PET-MAD-S 1.6+D3(BJ) (machine-learned potential) run on CuAu-ordered Al0.5Ga0.5N, biaxial ε∥ = -1%, (001) plane finished: energy relative to the unstrained cell = 1.873 meV/atom, mean in-plane stress, positive in tension = -2.895 GPa
PET-MAD-S 1.6 (machine-learned potential) run on ordered W1.5Mo1.5BP (Amm2, orthorhombic), biaxial ε∥ = +2%, (001) plane finished: energy relative to the unstrained cell = 12.28 meV/atom, mean in-plane stress, positive in tension = 7.641 GPa
GGA-PBEsol run on TiPtSi2 (Pmmm, orthorhombic), [010] axis strained by -3.6%, remaining dimensions unchanged (remark: doubtful) finished: energy relative to the unstrained cell = 14.37 meV/atom
GGA-PBE run on ordered ZnSn0.5Ge0.5O3 (R3, rhombohedral), biaxial ε∥ = -4.5%, (0001) plane finished: energy relative to the unstrained cell = 55.88 meV/atom, mean in-plane stress, positive in tension = -18.82 GPa
rigid-ion Morse (force field) run on SnGeSi2O8 (Imm2), +2% biaxial strain in the (010) plane, other dimensions held finished: energy relative to the unstrained cell = 15.94 meV/atom, mean in-plane stress, positive in tension = 12.65 GPa
SevenNet-l3i5 (machine-learned potential) run on IrPtCo2Cu2 (P3m1, trigonal), ε_[0001] = +0.5%, uniaxial finished: energy relative to the unstrained cell = 0.260 meV/atom, uniaxial stress, positive in tension = 1.303 GPa
PET-OMAD-S+D3(BJ) (machine-learned potential) run on KRbY2Cd2As4 (Cm), -1.5% biaxial strain in the (001) plane finished: energy relative to the unstrained cell = 3.003 meV/atom, mean in-plane stress, positive in tension = -1.335 GPa
PET-OMat-S (machine-learned potential) run on disilicon dinitride oxide (Cmc21, orthorhombic), (010) plane strained biaxially by -4.5%, remaining dimensions unchanged finished: energy relative to the unstrained cell = 51.29 meV/atom, mean in-plane stress, positive in tension = -15.38 GPa
GGA-PBE run on ordered Si0.5Sn0.5 (R3m, rhombohedral), biaxial ε∥ = -0.5%, (0001) plane (remark: doubtful) finished: energy relative to the unstrained cell = 0.547 meV/atom
PET-MAD-S 1.6 (machine-learned potential) run on HfZr2TiO8 (Pm), +1.2% biaxial strain in the (001) plane finished: energy relative to the unstrained cell = 2.151 meV/atom, mean in-plane stress, positive in tension = 2.519 GPa
PET-OMat-S (machine-learned potential) run on ZrAgSi2 (P4/nmm, tetragonal), +5.4% shear, axes [110] and [001] finished: energy relative to the unstrained cell = 11.39 meV/atom, shear stress = 3.904 GPa
GGA-PBE run on Cs6NiCdO2 (P-6m2), -0.5% biaxial strain in the (10-10) plane (remark: doubtful) finished: energy relative to the unstrained cell = 0.148 meV/atom
rigid-ion Morse (force field) run on MgZn2O3 (P-3m1, trigonal), (0001) plane strained biaxially by +4.5%, remaining dimensions unchanged finished: energy relative to the unstrained cell = 45.11 meV/atom, mean in-plane stress, positive in tension = 15.59 GPa
LDA run on GeBi4Te7 (P-3m1), -1.5% biaxial strain in the (0001) plane finished: energy relative to the unstrained cell = 3.403 meV/atom, mean in-plane stress, positive in tension = -1.178 GPa
LDA run on ordered Sc0.5In0.5N (P4/mmm, tetragonal), ε_[110] = -0.5%, uniaxial finished: energy relative to the unstrained cell = 0.267 meV/atom, uniaxial stress, positive in tension = -1.475 GPa
PET-OMAD-S (machine-learned potential) run on ordered Hf0.5Zr0.5O2 (P-4m2, tetragonal), biaxial ε∥ = +2.4%, (001) plane finished: energy relative to the unstrained cell = 21.13 meV/atom, mean in-plane stress, positive in tension = 12.44 GPa